Simulation summary

As measured, TiO2 (anatase, I41/amd) has a smallest direct gap of 3.5 eV. With HSE06 hybrid DFT, we obtain for TiO₂ (titanium dioxide) in Pnma, #62 a calculated minimum direct band gap of 4.763 eV.
In experiments on bulk Sb2Se3 (orthorhombic, Pnma), the smallest direct gap is 1.17 eV (298 K). Calculations on a two-dimensional structure of Sb₂Se₃ (antimony triselenide) in Pnma, #62 (1-layer-thick film) with DFT-LDA yield a calculated minimum direct band gap of 0.876 eV.
With HSE06@PBE, we obtain for Se2 Sn3 Te1 in P-3m1, #164 (remark: doubtful: the gap is so narrow that the bands may be crossed or inverted) a calculated minimum direct band gap of 0.045 eV.
Measurements on bulk PbF2 (cubic, Fm-3m) find a band gap of 5.0 eV. With HSE06@PBE, we obtain for the (111) beta-lead(II) fluoride surface (10.2-Å-thick slab) a calculated minimum direct band gap of 5.671 eV.
Calculations on Na2 Nb1 O6 Ta1 in R-3, #148 with DFT (PBEsol) yield a calculated minimum direct band gap of 2.343 eV.
With HSE06@PBE, we obtain for the (111) surface of vacancy-ordered double perovskite Rb2TeCl6 in Fm-3m (6.1 Å film) a calculated minimum direct band gap of 3.773 eV.
Calculations on the (11-20) B1 In1 P2 surface in R3m, #160 (5.4-Å-thick slab) with r²SCAN+SOC yield a calculated minimum direct band gap of 0.504 eV.
Calculations on the (010) beta-silver telluride surface in P2₁/c, #14 (4.5-Å-thick slab) with DFT (PBE) yield a calculated minimum direct band gap of 0.389 eV.